First-principles data

According to DFT (r2SCAN), K2Li2GeO4 in P-1 has a r2SCAN band gap without spin-orbit coupling of 4.32 eV. According to DFT (r2SCAN), Al(NH3)2I3 in C2/m has a r2SCAN band gap without spin-orbit coupling of 2.77 eV.